First-principles data

r²SCAN+U run on Rb5Np2F12 (P-1, triclinic) finished: Np 6d PDOS at EF (states/eV/Np atom) = 0.037, Np 5f PDOS at EF (states/eV/Np atom) = 4.29, F 2p PDOS at EF (states/eV/F atom) = 0.043
r2SCAN run on ZrNi6Zn5 (P2/m, monoclinic) finished: Zr 4d PDOS at EF (states/eV/Zr atom) = 0.73, Ni 3d PDOS at EF (states/eV/Ni atom) = 0.46, Zn 3d PDOS at EF (states/eV/Zn atom) = 0.009
r2SCAN run on Pt2CuZn6 (C2/m) finished: Pt 5d PDOS at EF (states/eV/Pt atom) = 0.17, Cu 3d PDOS at EF (states/eV/Cu atom) = 0.10, Zn 3d PDOS at EF (states/eV/Zn atom) = 0.006
r2SCAN run on La2Fe5B4 (Fmmm, orthorhombic) finished: La 5d PDOS at EF (states/eV/La atom) = 0.32, La 4f PDOS at EF (states/eV/La atom) = 0.040, Fe 3d PDOS at EF (states/eV/Fe atom) = 0.40, B 2p PDOS at EF (states/eV/B atom) = 0.091
r²SCAN+rVV10 run on SrIrCl6 (C2/c, monoclinic) finished: Sr 4d PDOS at EF (states/eV/Sr atom) = 0.036, Ir 5d PDOS at EF (states/eV/Ir atom) = 1.84, Cl 3p PDOS at EF (states/eV/Cl atom) = 0.25
r2SCAN run on BaMg3In9 (C2/m) finished: Ba 5d PDOS at EF (states/eV/Ba atom) = 0.39, In 5s PDOS at EF (states/eV/In atom) = 0.13, In 5p PDOS at EF (states/eV/In atom) = 0.33
r2SCAN run on NiRh3Al4 (P4/mmm, tetragonal) finished: Ni 3d PDOS at EF (states/eV/Ni atom) = 0.69, Rh 4d PDOS at EF (states/eV/Rh atom) = 0.44, Al 3p PDOS at EF (states/eV/Al atom) = 0.20
r2SCAN run on Ca4In2Sn5 (P2/m, monoclinic) finished: Ca 3d PDOS at EF (states/eV/Ca atom) = 0.27, In 5s PDOS at EF (states/eV/In atom) = 0.059, In 5p PDOS at EF (states/eV/In atom) = 0.37, Sn 5s PDOS at EF (states/eV/Sn atom) = 0.074, Sn 5p PDOS at EF (states/eV/Sn atom) = 0.36
r2SCAN run on Mn2ScSe3 (C2/m) finished: Mn 3d PDOS at EF (states/eV/Mn atom) = 0.21, Sc 3d PDOS at EF (states/eV/Sc atom) = 0.46, Se 4p PDOS at EF (states/eV/Se atom) = 0.028
r2SCAN run on VCr2C2 (Cmcm, orthorhombic) finished: V 3d PDOS at EF (states/eV/V atom) = 0.92, Cr 3d PDOS at EF (states/eV/Cr atom) = 0.88, C 2p PDOS at EF (states/eV/C atom) = 0.095
r2SCAN run on V6CoAl (Pm-3) finished: V 3d PDOS at EF (states/eV/V atom) = 1.14, Co 3d PDOS at EF (states/eV/Co atom) = 0.53, Al 3p PDOS at EF (states/eV/Al atom) = 0.14
r2SCAN run on ScHf2P3 (Pnma) finished: Sc 3d PDOS at EF (states/eV/Sc atom) = 0.49, Hf 5d PDOS at EF (states/eV/Hf atom) = 0.60, P 3p PDOS at EF (states/eV/P atom) = 0.11
r2SCAN run on Sc2MnFeGe2 (Ibam) finished: Sc 3d PDOS at EF (states/eV/Sc atom) = 0.59, Mn 3d PDOS at EF (states/eV/Mn atom) = 0.26, Fe 3d PDOS at EF (states/eV/Fe atom) = 0.25, Ge 4s PDOS at EF (states/eV/Ge atom) = 0.003, Ge 4p PDOS at EF (states/eV/Ge atom) = 0.092
r2SCAN run on Ti3NbIn2N2 (P3m1, trigonal) finished: Ti 3d PDOS at EF (states/eV/Ti atom) = 0.98, Nb 4d PDOS at EF (states/eV/Nb atom) = 0.80, In 5s PDOS at EF (states/eV/In atom) = 0.012, In 5p PDOS at EF (states/eV/In atom) = 0.14, N 2p PDOS at EF (states/eV/N atom) = 0.057
r2SCAN run on FeRu2Ir6 (C2/m, monoclinic) finished: Fe 3d PDOS at EF (states/eV/Fe atom) = 0.77, Ru 4d PDOS at EF (states/eV/Ru atom) = 1.03, Ir 5d PDOS at EF (states/eV/Ir atom) = 0.78
r2SCAN run on HfTi4Ta (C2/m, monoclinic) finished: Hf 5d PDOS at EF (states/eV/Hf atom) = 1.06, Ti 3d PDOS at EF (states/eV/Ti atom) = 1.11, Ta 5d PDOS at EF (states/eV/Ta atom) = 0.90
r²SCAN+rVV10 run on CeSbTe (P4/nmm) finished: Ce 5d PDOS at EF (states/eV/Ce atom) = 0.095, Ce 4f PDOS at EF (states/eV/Ce atom) = 1.54, Sb 5s PDOS at EF (states/eV/Sb atom) = 0.021, Sb 5p PDOS at EF (states/eV/Sb atom) = 0.15, Te 5s PDOS at EF (states/eV/Te atom) = 0.00, Te 5p PDOS at EF (states/eV/Te atom) = 0.038
r2SCAN run on CaIrGa4 (Pmma, orthorhombic) finished: Ca 3d PDOS at EF (states/eV/Ca atom) = 0.16, Ir 5d PDOS at EF (states/eV/Ir atom) = 0.22, Ga 4s PDOS at EF (states/eV/Ga atom) = 0.022, Ga 4p PDOS at EF (states/eV/Ga atom) = 0.19
r2SCAN run on Zr4Si3Sb5 (P-4m2, tetragonal) finished: Zr 4d PDOS at EF (states/eV/Zr atom) = 0.49, Si 3p PDOS at EF (states/eV/Si atom) = 0.14, Sb 5s PDOS at EF (states/eV/Sb atom) = 0.010, Sb 5p PDOS at EF (states/eV/Sb atom) = 0.18
r2SCAN run on MgRh3Si7 (R-3c, rhombohedral) finished: Rh 4d PDOS at EF (states/eV/Rh atom) = 0.15, Si 3p PDOS at EF (states/eV/Si atom) = 0.20
r2SCAN run on Cr2TiSe4 (Cm, monoclinic) finished: Cr 3d PDOS at EF (states/eV/Cr atom) = 0.31, Ti 3d PDOS at EF (states/eV/Ti atom) = 0.66, Se 4p PDOS at EF (states/eV/Se atom) = 0.079
r2SCAN run on Sc6Se2S3 (C2/m, monoclinic) finished: Sc 3d PDOS at EF (states/eV/Sc atom) = 0.75, Se 4p PDOS at EF (states/eV/Se atom) = 0.053, S 3p PDOS at EF (states/eV/S atom) = 0.034
r2SCAN run on MgAg3ZnAl (Cmcm) finished: Ag 4d PDOS at EF (states/eV/Ag atom) = 0.037, Zn 3d PDOS at EF (states/eV/Zn atom) = 0.007, Al 3p PDOS at EF (states/eV/Al atom) = 0.53
r2SCAN run on Sc5Zn24 (I-43m, cubic) finished: Sc 3d PDOS at EF (states/eV/Sc atom) = 0.86, Zn 3d PDOS at EF (states/eV/Zn atom) = 0.007